With AM05, we obtain for rhombohedral C₈Ge₃Si₄Sn [R3m, rhombohedral] (remark: doubtful: it includes the strain energy of another functional's geometry) an energy of mixing from SnSiC2 and GeSiC2 in the R3m structure of 16.97 meV/atom.